{"formula": "Sr3LaTi2O8", "sg": "P1", "xc": "r2SCAN+U", "⟨V_Bader⟩(Sr) [Å3]": 16.4, "⟨V_Bader⟩(La) [Å3]": 18.8, "⟨V_Bader⟩(Ti) [Å3]": 7.1, "⟨V_Bader⟩(O) [Å3]": 14.0}
{"formula": "Al2 Ir1 O6", "sg": "P42/mnm", "xc": "DFT (r2SCAN)", "⟨V_Bader⟩(Al) [Å3]": 3.2, "⟨V_Bader⟩(Ir) [Å3]": 10.5, "⟨V_Bader⟩(O) [Å3]": 11.4}
{"formula": "C8H9BCuF6N4", "sg": "P4/nbm", "xc": "r2SCAN+rVV10", "⟨V_Bader⟩(Cu) [Å3]": 8.8, "⟨V_Bader⟩(B) [Å3]": 1.0, "⟨V_Bader⟩(C) [Å3]": 9.9, "⟨V_Bader⟩(N) [Å3]": 12.2, "⟨V_Bader⟩(H) [Å3]": 4.9, "⟨V_Bader⟩(F) [Å3]": 16.9}
{"formula": "Al1 Sn3 Sr2 Zn4", "sg": "P-4m2", "xc": "DFT (r2SCAN)", "⟨V_Bader⟩(Sr) [Å3]": 20.1, "⟨V_Bader⟩(Zn) [Å3]": 20.0, "⟨V_Bader⟩(Al) [Å3]": 20.2, "⟨V_Bader⟩(Sn) [Å3]": 30.5}